Simulation summary

PBE0-D3(BJ) gives the gas-phase reaction TeMeEt → TeMe + Et a Te-C distance to the leaving ligand in the reactant of 2.149 Å, a total Wiberg-Mayer bond order to the leaving ligand of 0.97, a relaxed force constant of the bond that breaks of 208 N/m, a Bader charge on the leaving ligand in the reactant of -0.19 e and an electronic dissociation energy to unrelaxed fragments of 273 kJ/mol.
PBE0-D3(BJ) predicts that the gas-phase reaction TeEt2 → TeEt + Et has a Te-C distance to the leaving ligand in the reactant of 2.150 Å, a total Wiberg-Mayer bond order to the leaving ligand of 0.97, a relaxed force constant of the bond that breaks of 205 N/m, a Bader charge on the leaving ligand in the reactant of -0.19 e and an electronic dissociation energy to unrelaxed fragments of 274 kJ/mol.
PBE0-D3(BJ) predicts that the gas-phase reaction Te(nPr)Cl → TeCl + nPr has a Te-C distance to the leaving ligand in the reactant of 2.143 Å, a total Wiberg-Mayer bond order to the leaving ligand of 0.97, a relaxed force constant of the bond that breaks of 200 N/m, a Bader charge on the leaving ligand in the reactant of -0.14 e and an electronic dissociation energy to unrelaxed fragments of 277 kJ/mol.